First-principles data

FrSbP2O8 [P-3] by r²SCAN → electron density-of-states effective mass 1.0 mₑ, N_C (300 K) 2.5e+19 cm^-3, energy separation between the two lowest conduction bands 2.73 eV, m_h* 4.3 mₑ, hole density-of-states effective mass 10 mₑ, effective valence band density of states (300 K) 8.1e+20 cm^-3
MnZnMg30O32 [P4/mmm] by r2SCAN+U → electron density-of-states effective mass 0.24 mₑ, N_C (300 K) 3e+18 cm^-3, energy offset of the next same-spin conduction band 1.07 eV, exchange splitting between the conduction band minima of the two spin channels 0.07 eV, m_h* 33 mₑ, hole density-of-states effective mass 12 mₑ
VP4O12 [C2/m] by r2SCAN+U → electron density-of-states effective mass 15 mₑ, N_C (300 K) 1.4e+21 cm^-3, energy offset of the next same-spin conduction band 0.00 eV, exchange splitting between the conduction band minima of the two spin channels 0.81 eV, m_h* 6.6 mₑ, hole density-of-states effective mass 8.0 mₑ
AlSiP3 [Pnma] by r²SCAN → electron density-of-states effective mass 0.50 mₑ, N_C (300 K) 8.9e+18 cm^-3, energy separation between the two lowest conduction bands 0.00 eV, m_h* 0.47 mₑ, hole density-of-states effective mass 1.1 mₑ, effective valence band density of states (300 K) 2.7e+19 cm^-3
RbLi2VSe4 [I-42m] by r2SCAN+rVV10 → electron density-of-states effective mass 1.4 mₑ, N_C (300 K) 4.3e+19 cm^-3, energy separation between the two lowest conduction bands 0.11 eV, m_h* 1.4 mₑ, hole density-of-states effective mass 2.0 mₑ, effective valence band density of states (300 K) 7e+19 cm^-3
Cu2KH3Se2O10 [C2/m] by r²SCAN → electron density-of-states effective mass 6.5 mₑ, N_C (300 K) 4.2e+20 cm^-3, energy offset of the next same-spin conduction band 0.21 eV, exchange splitting between the conduction band minima of the two spin channels 1.82 eV, m_h* 4.2 mₑ, hole density-of-states effective mass 4.1 mₑ
NpSr2KO5 [Immm] by r²SCAN → electron density-of-states effective mass 25 mₑ, N_C (300 K) 3.2e+21 cm^-3, energy offset of the next same-spin conduction band 0.00 eV, hole density-of-states effective mass 18 mₑ, effective valence band density of states (300 K) 1.9e+21 cm^-3, valence-band separation E_v1 − E_v2 within the VBM spin channel 0.51 eV
TmYO4H2 [Pm] by r²SCAN → electron density-of-states effective mass 0.49 mₑ, N_C (300 K) 8.6e+18 cm^-3, energy separation between the two lowest conduction bands 0.50 eV, m_h* 1.6 mₑ, hole density-of-states effective mass 2.4 mₑ, effective valence band density of states (300 K) 9.6e+19 cm^-3
Sr4PSe2Cl [I4/mmm] by r2SCAN+rVV10 → electron density-of-states effective mass 0.70 mₑ, N_C (300 K) 1.5e+19 cm^-3, energy separation between the two lowest conduction bands 0.00 eV, m_h* 0.71 mₑ, hole density-of-states effective mass 1.2 mₑ, effective valence band density of states (300 K) 3.3e+19 cm^-3
TiInF5 [Immm] by r2SCAN+U → electron density-of-states effective mass 12 mₑ, N_C (300 K) 1e+21 cm^-3, energy separation between the two lowest conduction bands 0.12 eV, m_h* 1.1 mₑ, hole density-of-states effective mass 1.8 mₑ, effective valence band density of states (300 K) 6.1e+19 cm^-3
FeCaO2Cl [C2/m] by r2SCAN+U → electron density-of-states effective mass 16 mₑ, N_C (300 K) 1.6e+21 cm^-3, energy offset of the next same-spin conduction band 0.02 eV, m_h* 30 mₑ, hole density-of-states effective mass 15 mₑ, effective valence band density of states (300 K) 1.5e+21 cm^-3
C4H10N4O2 [C2/c] by r2SCAN+rVV10 → electron density-of-states effective mass 19 mₑ, N_C (300 K) 2.1e+21 cm^-3, energy separation between the two lowest conduction bands 0.00 eV, m_h* 25 mₑ, hole density-of-states effective mass 26 mₑ, effective valence band density of states (300 K) 3.4e+21 cm^-3